DFT results

formula  space group  functional  result
ZnGd2BaO5  Pnma  r2SCAN meta-GGA  average partial charge on barium by Bader partitioning 1.55 e; average partial charge on gadolinium by Bader partitioning 2.10 e; average partial charge on zinc by Bader partitioning 1.23 e; average partial charge on oxygen by Bader partitioning -1.40 e
MnS2  Pnnm  r2SCAN meta-GGA  imaginary part of the dielectric constant due to interband transitions at 0.5 eV 35; imaginary part of the dielectric constant due to interband transitions at 0.75 eV 44; imaginary part of the dielectric constant due to interband transitions at 1 eV 24; imaginary part of the dielectric constant due to interband transitions at 1.25 eV 15; imaginary part of the dielectric constant due to interband transitions at 1.5 eV 12; imaginary part of the dielectric constant due to interband transitions at 2 eV 14
Cd2As3I  C2/c  r2SCAN+rVV10  G 22.8 GPa; Young modulus 58.5 GPa; Poisson's ratio (μ) 0.28; volumetric mass density 6.00 g/cm3; bulk modulus (K) 44.3 GPa; A^U 0.28
AuCuF6  P2_1/c  r2SCAN meta-GGA  average volume per atom 13.5 Å³ per atom
ScCrO3  Pnma  r2SCAN+U shifted to the HSE06 gap  long-wavelength refractive index 2.17; electronic part of the relative permittivity (εel) 4.70; index of refraction at 589 nm 2.22; long-wavelength birefringence 0.061; refractive-index anisotropy at 589 nm 0.064; V-number 32
Li2C5O5·2H2O  C2/c  r2SCAN+rVV10  E_hull 177 meV atom⁻¹; E_coh 5.05 eV/atom; volumetric mass density 1.83 g/cm3
AlZn5Cu4  C2/m  r2SCAN meta-GGA  mean atoms-in-molecules (AIM) basin volume for Cu 14.0 Å³; mean atoms-in-molecules (AIM) basin volume for Zn 14.4 Å³; mean atoms-in-molecules (AIM) basin volume for Al 9.2 Å³
Pt4Pd2La2P  I4/mmm  r2SCAN meta-GGA  La 5d PDOS at EF (states/eV/La atom) 0.33; La 4f PDOS at EF (states/eV/La atom) 0.046; Pd 4d PDOS at EF (states/eV/Pd atom) 0.17; Pt 5d PDOS at EF (states/eV/Pt atom) 0.24; P 3p PDOS at EF (states/eV/P atom) 0.16
CdBi2S4  C2/m  r2SCAN+rVV10  enthalpy of formation -0.55 eV/atom
Ca3Ag4Al7  C2/m  r2SCAN meta-GGA  average volume per atom 20.0 Å³ per atom
Ra2SiSe2S2  P2_1/m  r2SCAN+rVV10  average volume per atom 30.1 Å³ per atom
SrMnO2Cl  Cmcm  r2SCAN+U  main component Vzz of the EFG tensor at Cl 0.164 ×10²¹ V/m²; electric field gradient asymmetry η at the chlorine nucleus 0.24; unsigned quadrupole coupling constant (QCC) of Cl 0.324 MHz; max. NQR freq. (Cl) 0.164 MHz